Computed values

## Zr$_2$Pd in I4/mcm
r²SCAN results
N_4d(E$_F$) of Zr in states/(eV·Zr atom): 1.17
N_4d(E$_F$) of Pd in states/(eV·Pd atom): 0.16

## BaCuSn2 in Cmcm
r²SCAN results
N_5d(E$_F$) of Ba in states/(eV·Ba atom): 0.42
N_3d(E$_F$) of Cu in states/(eV·Cu atom): 0.057
N_5s(E$_F$) of Sn in states/(eV·Sn atom): 0.024
N_5p(E$_F$) of Sn in states/(eV·Sn atom): 0.30

## Rb2PdI4 in P4/mmm
r2SCAN + SOC results
SOC-induced valence-band spin splitting: 0.00 meV
spin-splitting parameter α of the valence band: 0.00 eV Å
conduction-band spin splitting Δ$_c$: 0.00 meV
spin-splitting parameter α of the conduction band: 0.00 eV Å

## InNpVCl6 in P-31c, 237Np Mössbauer spectrum
r²SCAN results
isomeric shift of Np referred to NpAl$_2$: 29 mm/s

## La$_2$Sc$_2$Si$_2$O in I4/mmm
r²SCAN results
E$_f$: -1.56 eV per atom

## V$_4$Ga$_3$Al$_2$ in C2/m
r²SCAN results
total magnetic moment per atom: 0.00 μ_B/atom

## C$_9$H$_{12}$O$_8$Zn in P-1
r2SCAN+rVV10 results
C$_{44}$: 21.2 GPa
C$_{55}$: 9.3 GPa
C$_{66}$: 9.3 GPa
C$_{14}$: 2.8 GPa
C$_{15}$: -2.8 GPa
C$_{16}$: -0.8 GPa

## strontium selenide in P6$_3$/mmc
r2SCAN+rVV10 results
average QTAIM charge of Sr: 1.50 e
average QTAIM charge of Se: -1.50 e

## Li4Sm3DyTe8 in R-3m
r2SCAN+rVV10 results
energy separation between the two highest valence bands: 0.02 eV

## RhTaO$_4$ in I4$_1$md
r2SCAN + SOC results
SOC-induced valence-band spin splitting: 0.00 meV
conduction-band spin splitting Δ$_c$: 40 meV

## LaPd2Zn4 in P42/mnm
r²SCAN results
bulk resistivity times mean free path along the axis where the product is largest: 20.1 ×10⁻¹⁶ Ω m²

## SrAg$_2$O$_2$ in I4$_1$/amd
r²SCAN results
electron effective mass for density of states calculations: 1.3 mₑ
effective conduction band density of states (300 K): 3.6e+19 per cm³
energy offset of the second conduction band from the first: 0.56 eV
hole effective mass m$_h$*: 1.5 mₑ
m$_{dh}$*: 2.4 mₑ
effective density of states in the valence band at 300 K: 9.4e+19 per cm³